First-principles data

At the r²SCAN level, the 193Ir Mössbauer parameters of CrNi₂Ir₂ [Immm] shows an Ir isomer shift relative to Ir metal of 1.09 mm/s.
At the r²SCAN level, the 193Ir Mössbauer parameters of Sc₃IrCu₂ [P3̄m1] shows an Ir isomer shift relative to Ir metal of 2.21 mm/s.
At the r²SCAN level, the 193Ir Mössbauer parameters of MnIr₄ [I4/m] shows an Ir isomer shift relative to Ir metal of 0.30 mm/s.
At the r²SCAN level, the 193Ir Mössbauer parameters of Rh₂IrAl [I4/mmm] shows an Ir isomer shift relative to Ir metal of 0.36 mm/s.
According to r²SCAN, the 193Ir Mössbauer spectrum of Cr2NiIr2 [C2/m] has an Ir isomer shift relative to Ir metal of 1.10 mm/s.
At the r²SCAN level, the 193Ir Mössbauer parameters of Rh₂IrSe₆ [C2/m] shows an Ir isomer shift relative to Ir metal of -0.66 mm/s.
According to r²SCAN, the 193Ir Mössbauer parameters of GdCrIrO₆ [P3̄1c] has an Ir isomer shift relative to Ir metal of 0.43 mm/s.
At the r²SCAN level, the 193Ir Mössbauer spectrum of Ti4Ir2Cu3 [P-3m1] shows an Ir isomer shift relative to Ir metal of 2.41 mm/s.